the reaction Ru(C6H6)(chd)* → Ru(cyclo[CCHCHCHCHCH])(chd)* + H* on Ru(0001) precovered with 7.5 O per nm² (1.59 nm² cell, chd: 1,3-cyclohexadiene) was studied in rev-vdW-DF2 (remark: this method missed its lab check on clean surfaces' barriers; the barrier may be too high, as the path starts above the reactants' lowest state), where its forward barrier E_a,fwd, referenced to the adsorbed reactant equals 0.91 eV and its transition-state destabilization relative to the clean surface, both energies referenced to the gas (positive = less stable) equals 0.55 eV.